PBEsol gives Pb2CdSeTe2 [No. 119] (with the lattice vectors of CdHg2SeTe2) a lowest zone-center optical phonon frequency (negative if imaginary) of -59.15 cm⁻¹.
optPBE-vdW predicts that BiSc2NaO6 [No. 146] (at a pressure of 4 GPa) has a lowest zone-center optical phonon frequency (negative if imaginary) of 150.5 cm⁻¹.
HSE12s+SOC gives Zn2PdBa [No. 166] a lowest zone-center optical phonon frequency (negative if imaginary) of 47.13 cm⁻¹.
LDA predicts that MgCd3O4 [P-43m] (+1.5% uniaxial strain along [110]) has a lowest zone-center optical phonon frequency (negative if imaginary) of 76.68 cm⁻¹.
HSE06 gives Rh3V2 [No. 71] a lowest zone-center optical phonon frequency (negative if imaginary) of 101.3 cm⁻¹.
MACE-MPA-0 (machine-learned potential) gives η-Ti3N2 (at a pressure of 10 GPa) a lowest zone-center optical phonon frequency (negative if imaginary) of 171.0 cm⁻¹.
SevenNet-l3i5 (machine-learned potential) gives TlTaF6 [R-3m] a lowest zone-center optical phonon frequency (negative if imaginary) of -26.51 cm⁻¹.
r2SCAN gives Ga2Al3PSb4 [R3m] (+3% shear strain between [0001] and [11-20]) a lowest zone-center optical phonon frequency (negative if imaginary) of 38.27 cm⁻¹.